Crystal & Space group & Case & Theory & Result \\
\hline
Al$_{5}$PAs$_{4}$ & I$\bar{4}$, no. 82 & (001) biaxial strain, ε$_{∥}$ = -4.5%, ε$_{⊥}$ = 0 & PBEsol & total energy per atom referenced to zero strain 53.01 meV per atom; average in-plane stress (tensile positive) -9.174 GPa \\
orthorhombic BaTiO$_{3}$ & - & (010) biaxial strain, ε = +0.75% & PBEsol & total energy per atom referenced to zero strain 1.258 meV per atom; average in-plane stress (tensile positive) 2.396 GPa \\
InGaAl2N4 & Cm, monoclinic & -1.2% uniaxial strain along [010] & PBEsol & total energy per atom referenced to zero strain 1.434 meV per atom; uniaxial stress (tension positive) -3.147 GPa \\
AuAg$_{7}$InSn & Pm, no. 6 & ε = +1.6% along [001], all other strain components zero & SevenNet-0 (machine-learned potential) & total energy per atom referenced to zero strain 1.472 meV per atom; uniaxial stress (tension positive) 1.435 GPa \\
Cd$_{5}$SSe$_{4}$ & R3m, no. 160 & (001) biaxial strain, ε = +3% & MACE-MPA-0 (machine-learned potential) & total energy per atom referenced to zero strain 11.40 meV per atom; average in-plane stress (tensile positive) 2.033 GPa \\
Cr$_{2}$WMoN$_{4}$ & Pmm2, no. 25 & (001) biaxial strain, ε$_{∥}$ = +1.5%, ε$_{⊥}$ = 0 & SevenNet-0 (machine-learned potential) & total energy per atom referenced to zero strain 9.890 meV per atom; average in-plane stress (tensile positive) 10.66 GPa \\
V$_{2}$O$_{5}$ & - & 2D form, +3% uniaxial strain along the shortest lattice vector & r2SCAN & total energy per atom referenced to zero strain 5.092 meV per atom; uniaxial stress (tension positive) 1.945 N/m \\
In$_{3}$GaTe$_{2}$Se$_{2}$ & Cm, no. 8 & uniaxial strain ∥ [100]: -1.5% & LDA & total energy per atom referenced to zero strain 0.481 meV per atom; uniaxial stress (tension positive) -0.343 GPa \\